Simulation summary

crystal & symmetry & theory & volume [Å³ per atom] \\
\hline
WOs₉ & P6₃/mmc & r²SCAN & 14 \\
V₂Fe₃RuBeSi & Pmm2 & r²SCAN & 11 \\
LiFeAlH₆ & P31c & r²SCAN & 8 \\
AgCuGa₂Se₄ & I4̄ & r²SCAN & 23 \\
CrNbRuSe₆ & P1̄ & r²SCAN+rVV10 & 21 \\
SnGe₂Sb & C2/m & r²SCAN+rVV10 & 26 \\
YSi₂N₃ & Pnna & r²SCAN & 13 \\
U₄Co₄ZnAl & P4/m & r²SCAN & 17 \\
VOSe & P1 & r²SCAN+rVV10 & 16 \\
ScTi₃O₆ & Cmmm & r²SCAN+U & 12 \\
Cu₄TaO₄ & P2 & r²SCAN & 13 \\
CuTaWO₇ & P1 & r²SCAN+rVV10 & 12 \\